Calculations on an In atom (neighbours O at 2.01, 2.02, 2.13, 2.30 and 2.46 Å; nearest metal Zn at 3.18 Å; 3.83 Å from the defect) at interstitial H (charge +1; as a hydroxyl; nearest metals Ga at 2.3 Å, Ga at 2.7 Å, In at 2.8 Å, Zn at 2.9 Å and In at 3.0 Å) in a-InGaZnO4 model prepared by cooling at 3 K/ps with HSE06 ΔSCF on r2SCAN geometries (remark: not checked against measurements; a learned potential made the glass; includes a lasting rearrangement of the glass; without the cell's charged background, about 0.2 eV higher per unit of positive charge) yield an In 3d core-level binding energy shift relative to the In average in the defect-free film of 0.01 eV. Calculations on C on O's site in bixbyite In2O3 [Ia-3] (charge +4, atom: In with 4 O at 2.06 to 2.18 Å and 1 C at 2.28 Å, 2.3 Å from the defect) with HSE06 ΔSCF on r2SCAN geometries (remark: such values missed their lab check, which had only other elements; metastable, as the same atoms form a lower defect) yield an indium 3d core-electron binding energy minus its value at the same site in the defect-free lattice of 1.82 eV and an In 3d core-level binding energy shift relative to the average over In sites in the perfect crystal of 1.78 eV.